Calculated properties

Zr2Cu7 in C2/m was studied in r2SCAN, from the optical spectrum, where its Drude plasma frequency equals 3.61 eV. Within r2SCAN, from the optical spectrum, Dy2Ni2Sn in P4/mbm is found to have a Drude plasma frequency of 4.07 eV. Within r2SCAN+rVV10, from the optical spectrum, La4InSb2 in I-42d is found to have a Drude plasma frequency of 1.46 eV. Within r2SCAN, from the optical spectrum, CuV2Te4 in Pm is found to have a Drude plasma frequency of 2.19 eV. Pu2Ga3Al in P63/mmc was studied in r2SCAN, from the optical spectrum, where its Drude plasma frequency equals 2.27 eV. Within r2SCAN, from the optical spectrum, Fe2Co3Al in Cmmm is found to have a Drude plasma frequency of 5.58 eV. Hf5BN4 in I4/m was studied in r2SCAN, from the optical spectrum, where its Drude plasma frequency equals 6.19 eV. CaPdBi2 in P4/nmm was studied in r2SCAN, from the optical spectrum, where its Drude plasma frequency equals 4.91 eV. NiV11O18 in P1 was studied in r2SCAN, from the optical spectrum, where its Drude plasma frequency equals 0.52 eV. Within r2SCAN, from the optical spectrum, Pr4SnTe3 in I4/mmm is found to have a Drude plasma frequency of 3.86 eV. Within r2SCAN, from the optical spectrum, Pd5Hg2In in I4/mmm is found to have a Drude plasma frequency of 5.36 eV. antiperovskite Ti3TlC was studied in r2SCAN, from the optical spectrum, where its Drude plasma frequency equals 2.35 eV. Within r2SCAN, from the optical spectrum, MnCuAl2 in P4/mmm is found to have a Drude plasma frequency of 4.63 eV. LaFe2Ge2 in I4/mmm was studied in r2SCAN, from the optical spectrum, where its Drude plasma frequency equals 3.63 eV. Within r2SCAN+rVV10, from the optical spectrum, Ca3Sb2O in Cmcm is found to have a Drude plasma frequency of 4.75 eV. Ni2Bi3 in R-3c was studied in r2SCAN+rVV10, from the optical spectrum, where its Drude plasma frequency equals 4.20 eV. Sr2Ir in Fm-3m was studied in r2SCAN, from the optical spectrum, where its Drude plasma frequency equals 3.36 eV. PrRe4Si2 in Cmmm was studied in r2SCAN, from the optical spectrum, where its Drude plasma frequency equals 3.59 eV. Within r2SCAN+rVV10, from the optical spectrum, PtAu2Sn4 in C2/m is found to have a Drude plasma frequency of 5.95 eV. Within r2SCAN, from the optical spectrum, La3SiN in Pnma is found to have a Drude plasma frequency of 2.21 eV. Within r2SCAN, from the optical spectrum, omega-IrCu2Al7 is found to have a Drude plasma frequency of 3.34 eV. Within r2SCAN, from the optical spectrum, La2IrAu in P2_1/m is found to have a Drude plasma frequency of 3.85 eV. Ag2CuSbTe4 in I-42m was studied in r2SCAN+rVV10, from the optical spectrum, where its Drude plasma frequency equals 2.08 eV. Within r2SCAN+rVV10, from the optical spectrum, Pr3InO in Pm-3m is found to have a Drude plasma frequency of 4.03 eV. Within PBEsol, from the optical spectrum, Rb3In2Sb2 in Immm (wavelength: 555, thickness: 200) is found to have a Drude plasma frequency of 1.48 eV. Sc3RhSi3 in Pnma (wavelength: 555, thickness: 200) was studied in PBEsol, from the optical spectrum, where its Drude plasma frequency equals 1.74 eV. Sr3PtZn3 in C2/m was studied in r2SCAN, from the optical spectrum, where its Drude plasma frequency equals 3.04 eV. Mn2Pd5Zn in Pbam was studied in r2SCAN, from the optical spectrum, where its Drude plasma frequency equals 4.66 eV. Li4ReO5 in I4/m was studied in r2SCAN, from the optical spectrum, where its Drude plasma frequency equals 2.17 eV. Within r2SCAN, from the optical spectrum, Mg2Sn9O13 in C2/m is found to have a Drude plasma frequency of 3.16 eV. Within r2SCAN, from the optical spectrum, Fe6CoAl in R-3m is found to have a Drude plasma frequency of 4.84 eV. Within r2SCAN, from the optical spectrum, Sr2Rh2Cu15 in R-3m is found to have a Drude plasma frequency of 3.47 eV.